a-Ga2O3, O vacancy (charge +1; the missing O was bonded to 3 Ga; nearest metals Ga at 1.8 Å, Ga at 1.9 Å, Ga at 2.6 Å, Ga at 3.1 Å and Ga at 3.5 Å)
functional: r2SCAN
remark: not checked against measurements; a learned potential made the glass; this form is never the stable one in HSE06
square root of the second central moment of the full EPR spectrum due to In, Ga and H hyperfine interactions: 105.9 mT
residual In, Ga and H hyperfine-induced ESR width without the dominant nucleus (SD of the full spectrum about its centre): 15.6 mT
normalized participation ratio of the spin density (~180-atom cell): 0.033

amorphous InGaZnO4 with 6.9 OH per nm², C atom (bonded to H and 2 C; one of 5 alike) of intact adsorbed aniline, coverage 0.86 per nm²
functional: r²SCAN on r²SCAN+rVV10 geometries
remark: one small patch, and a learned potential made the glass; the surface is metastable, as it has a lower form
Q_Bader of C (ground state): -0.01 e
Bader charge on core-ionised C, counting the hole's positive charge: -1.25 e
gain in QTAIM electron population of the adsorbate due to the core hole (exaggerates the charge transfer): 0.13
full span of initial-state C 1s XPS shifts within the set of like atoms (highest − lowest): 0.18 eV

bare monoclinic WO3(001), ordered monolayer of the amine C8H19N (R-NH2 → RNH2*, R = octyl), 1.84 molecules per nm², 1 per cell
functional: optB88-vdW on rev-vdW-DF2 geometries
remark: this kind of calculation missed its lab check; such changes were mostly too negative
surface-dipole contribution to the work function change on coating (vacuum-level step, no band bending): -1.27 eV

Co adatom on Si-terminated fluorite CoSi2(311), non-reconstructed surface, lowest-γ termination
functional: RPBE
remark: not checked against measurements; its lowest form is Si vacancy plus Si adatom plus Co adatom; this ideal face wouldn't be stable in equilibrium
E_f,eff (300 °C, stoichiometric bulk reference): 0.27 eV

AuSrSi3 [I4mm], r2SCAN-relaxed structure
functional: PBEsol
product of bulk resistivity and electron mean free path for current along a, with constant mean free path: 13.2 ×10⁻¹⁶ Ω m²
resistivity–mean free path product for transport along c, constant-λ approximation: 47.9 ×10⁻¹⁶ Ω m²
ρλ product (constant mean free path, from the direction-averaged conductivity): 17.4 ×10⁻¹⁶ Ω m²

amorphous In-Zn-O with In:Zn = 1:3, O atom (neighbours Zn at 1.91 Å (which has 3 O), Zn at 2.01 Å (4 O), Zn at 2.08 Å (4 O), Zn at 2.11 Å (4 O), Zn at 2.47 Å (5 O)), quenched sample no. 3, free of defects, convolved with a 1 eV broadening function, energies calibrated on the observed peak of ZnO
functional: r²SCAN with half a core hole
remark: such values missed their lab check; a learned potential made the glass
O K-edge onset energy (σ = 0.25 Mb): 531.75 eV
center of mass of the O K-edge XAS spectrum between 528 and 548 eV: 538.63 eV
position of the 1st of 4 absorption peaks at the O K edge: 533.8 eV
O K-edge XAS peak position (peak 2 of 4): 538.1 eV
energy of the 3rd of 4 peaks in the O K-edge XAS spectrum: 542.6 eV
photon energy of the 4th of 4 absorption maxima at the oxygen K edge: 546.8 eV

4H-polytype SiC, (000-1) surface with bilayer steps, remaining dangling bonds terminated by H, reaction CH3* → CH2* + H* (decomposition of an adsorbed fragment; the group's H moves to a surface Si atom that is two bonds from its site) at two neighbouring atoms of a step's edge (Si-CH3 and bare Si), 2.62 nm² surface cell
functional: transition-state theory on HSE06-D3(BJ)//r²SCAN+rVV10
remark: r2SCAN+rVV10 missed its lab check on barriers
log10 k (k in s⁻¹) at 1100 °C: 8.2
log10 k (k in s⁻¹) at 1350 °C: 9.0
log10 k (k in s⁻¹) at 1600 °C: 9.5

TiN [Fm-3m], Cu replacing Ti at the peak of the γ-surface path for a 1/2[1-10] displacement on (110)
functional: r2SCAN
remark: not checked against measurements
segregation energy at the site closest to the fault plane (negative = bound): -0.806 eV

Ir [Fm-3m], free-standing (111) nanofilm (thickness 0.22 nm), thickness of 1 atomic plane
functional: RPBE on rescaled r²SCAN geometries
remark: this method missed its lab check on elements' work functions; the relaxation wasn't fully converged
Φ: 5.86 eV

amorphous In-Ga-Zn oxide (In:Ga:Zn = 4:2:3), O atom (bonded to 2 In and 1 Zn at 1.93 to 2.13 Å), defect-free, quenched sample 4
functional: r²SCAN with semicore states
remark: such values missed their lab check; a learned potential made the glass
¹⁷O quadrupole coupling C_Q (eQV_zz/h): 4.49 MHz

clean Si(001)-2×1, reaction PH3(g) → PH2* + H* (dissociative adsorption) at the two atoms of one dimer (bare Ge and bare Ge), 2.36 nm² cell
functional: HSE06-D3(BJ)//r²SCAN+rVV10
remark: not checked against measurements; the adsorbed state is at another site
energy of adsorption before reaction, with negative values for bound states: -1.42 eV

dissociative attachment of a free electron to C2HF3 (gas phase, products C2F3⁻ and H), parent molecule: trifluoroethylene
functional: CCSD(T)//ωB97X-D3(BJ)
remark: not checked against measurements
thermochemical threshold at 0 K: 2.64 eV

3C-SiC:As (F-43m, [As] = 3.0×10²¹ cm⁻³, 6.25% of C sites), periodically repeated neutral dopants, lattice constants fixed at the undoped r2SCAN values
functional: r2SCAN
remark: not checked against measurements
mean lattice strain Δa/a on cell relaxation: 1.515 %
fractional lattice constant change divided by dopant number density: 5.01 Å3
computed Eg(strained) − Eg(unstrained) for the dopant-induced lattice strain alone: 0.030 eV

process e⁻ + W(CO)2(NO) → W(CO)(NO)⁻ + CO (DEA, gas phase)
functional: B2GP-PLYP-D3(BJ)//ωB97X-D3(BJ)
remark: not checked against measurements; spin-contaminated
thermochemical threshold at 0 K: 0.41 eV

free pair of neutral helium and osmium atoms, most stable electronic state found
functional: scalar-relativistic r²SCAN
energy of the next electron configuration found above the lowest at 1.4 Å separation: 0.57 eV
energy of the next electron configuration found above the lowest at 1.5 Å separation: 0.46 eV
energy of the next electron configuration found above the lowest at 1.6 Å separation: 0.14 eV
energy of the next electron configuration found above the lowest at 1.8 Å separation: 0.03 eV
energy of the next electron configuration found above the lowest at 2 Å separation: 0.12 eV
energy of the next electron configuration found above the lowest at 2.2 Å separation: 0.16 eV

Si(100) 2×1 with both atoms of every dimer bearing one H, etch step (*Si)SiCl3 + HCl(g) → *SiH + SiCl4(g) (HCl breaking the last Si-Si back bond; once the site has reacted with 2 HCl), 1.18 nm² surface cell
functional: ωB97M-V//r²SCAN+rVV10
remark: not checked against measurements; includes a rearrangement after desorption; other bonds change too
energy of the desorbed gaseous product relative to its adsorbed state: -1.32 eV